Formula; Method; Result
film of Cu(100) on Ca3V2O8(11-2); r2SCAN+rVV10; "minimum atom–atom distance between film and substrate 2.01 angstrom; interface dipole (ID) 0.949 eV"
film of Ta(100) on TbHg(100); r2SCAN+rVV10; "work of separation 2.84 J m-2; minimum atom–atom distance between film and substrate 3.02 angstrom; Φ(Ta) − Φ(TbHg) 0.523 eV"